Simulation summary

Compound & Space group & Case & Theory & Result \\
\hline
RbAsF$_{6}$ & R-3 & gap: G0W0 & the Bethe-Salpeter equation (on r2SCAN's bands) & E$_{b}$^BSE (lowest singlet exciton) 3.546 eV; energy separation from S$_{1}$ to the first bright excitonic state 1082 meV; energy of the first non-dark singlet exciton relative to the lowest singlet 817 meV; total oscillator strength of the lowest bright exciton 2.00 per nm³; oscillator strength of the first bright exciton along its strongest polarization direction 3.0 per nm³; singlet–triplet exchange splitting of the lowest exciton 426.6 meV \\
MoSBr & F-43m & gap: HSE06 & the Bethe-Salpeter equation (on r2SCAN's bands) & E$_{b}$^BSE (lowest singlet exciton) 0.316 eV; singlet–triplet exchange splitting of the lowest exciton 87.3 meV \\
SeO$_{2}$ & Ama2 & - & the Bethe-Salpeter equation (on r2SCAN's bands) & E$_{b}$^BSE (lowest singlet exciton) 1.146 eV; energy separation from S$_{1}$ to the first bright excitonic state 0.000 meV; total oscillator strength of the lowest bright exciton 3.60 per nm³; singlet–triplet exchange splitting of the lowest exciton 448.6 meV \\
V$_{2}$SrO$_{6}$ & C2/m & gap: HSE06 & the Bethe-Salpeter equation (on r2SCAN's bands) & E$_{b}$^BSE (lowest singlet exciton) 2.187 eV; energy separation from S$_{1}$ to the first bright excitonic state 411 meV; total oscillator strength of the lowest bright exciton 0.13 per nm³; oscillator strength of the first bright exciton along its strongest polarization direction 0.4 per nm³; singlet–triplet exchange splitting of the lowest exciton 170.2 meV \\
K2NaInF6 & Fm-3m & - & the Bethe-Salpeter equation (on r2SCAN's bands) & E$_{b}$^BSE (lowest singlet exciton) 2.142 eV; energy difference ΔE between the lowest bright exciton and the lowest singlet state 451 meV; total oscillator strength of the lowest bright exciton 6.48 per nm³; oscillator strength of the first bright exciton along its strongest polarization direction 6.5 per nm³; singlet–triplet exchange splitting of the lowest exciton 565.9 meV \\
Li4BeN2 & R-3m & - & the Bethe-Salpeter equation (on r2SCAN's bands) & E$_{b}$^BSE (lowest singlet exciton) 0.566 eV; energy separation from S$_{1}$ to the first bright excitonic state 389 meV; total oscillator strength of the lowest bright exciton 0.71 per nm³; singlet–triplet exchange splitting of the lowest exciton 141.1 meV \\
InSbO$_{3}$ & R-3 & - & the Bethe-Salpeter equation (on r2SCAN's bands) & E$_{b}$^BSE (lowest singlet exciton) 0.728 eV; energy separation from S$_{1}$ to the first bright excitonic state 0.000 meV; energy of the first non-dark singlet exciton relative to the lowest singlet 0.000 meV; total oscillator strength of the lowest bright exciton 3.19 per nm³; oscillator strength of the first bright exciton along its strongest polarization direction 4.8 per nm³; singlet–triplet exchange splitting of the lowest exciton 445.0 meV \\
K$_{3}$OBr & P6$_{3}$/mmc & - & the Bethe-Salpeter equation (on r2SCAN's bands) & E$_{b}$^BSE (lowest singlet exciton) 0.620 eV; energy separation from S$_{1}$ to the first bright excitonic state 0.000 meV; total oscillator strength of the lowest bright exciton 0.14 per nm³; oscillator strength of the first bright exciton along its strongest polarization direction 0.4 per nm³; singlet–triplet exchange splitting of the lowest exciton 15.3 meV \\
CdClF & R-3m & - & the Bethe-Salpeter equation (on r2SCAN's bands) & E$_{b}$^BSE (lowest singlet exciton) 0.564 eV; energy separation from S$_{1}$ to the first bright excitonic state 0.000 meV; total oscillator strength of the lowest bright exciton 1.80 per nm³; singlet–triplet exchange splitting of the lowest exciton 71.6 meV \\
SnBrF & P4/nmm & - & the Bethe-Salpeter equation (on r2SCAN's bands) & E$_{b}$^BSE (lowest singlet exciton) 0.151 eV; energy of the first non-dark singlet exciton relative to the lowest singlet 151 meV; singlet–triplet exchange splitting of the lowest exciton 23.3 meV \\
TaSrBaSbO$_{6}$ & R3 & - & the Bethe-Salpeter equation (on r2SCAN's bands) & E$_{b}$^BSE (lowest singlet exciton) 0.385 eV; energy separation from S$_{1}$ to the first bright excitonic state 0.000 meV; total oscillator strength of the lowest bright exciton 1.42 per nm³; oscillator strength of the first bright exciton along its strongest polarization direction 2.1 per nm³; singlet–triplet exchange splitting of the lowest exciton 528.4 meV \\
Si$_{3}$H$_{6}$S & P1 & - & the Bethe-Salpeter equation (on r2SCAN's bands) & E$_{b}$^BSE (lowest singlet exciton) 0.877 eV; energy separation from S$_{1}$ to the first bright excitonic state 0.000 meV; total oscillator strength of the lowest bright exciton 2.29 per nm³; oscillator strength of the first bright exciton along its strongest polarization direction 6.9 per nm³; singlet–triplet exchange splitting of the lowest exciton 150.9 meV \\